DFT results

[rev-vdW-DF2//r2SCAN+rVV10] amorphous HfO2 surface with an OH density of 6.7 nm⁻², reaction O-[C4H12NSi]* + MoCl5 → O-MoCl4* + [C4H12NSi]Cl at a full inhibitor layer of bis(dimethylamino)dimethylsilane (bound by SiMe2(NMe2)2 + H* → SiC4H12N* + C2H7N; 1.7 per nm²), less one molecule per cell,, 1.19 nm² surface unit cell (remark: not checked against measurements; its electronic state is in doubt; one patch of a glass that a learned potential made): E_TS − E_IS, with the adsorbed state as initial state (IS) = 0.75 eV
[optB88-vdW//r2SCAN+rVV10] TiN (100), bare, reaction [C4H10O3P]* + Mo(CO)6 → [C4H10O3P]Mo(CO)5* + CO at a full inhibitor layer of butylphosphonic acid (bound by BuPO3H2 → PC4H10O3* + ½ H2; 5.6 per nm²), less one molecule per cell,, 1.78 nm² surface unit cell (remark: not checked against measurements; from a constrained structure, not a true saddle; its electronic state is in doubt): E_TS − E_IS, with the adsorbed state as initial state (IS) = 3.93 eV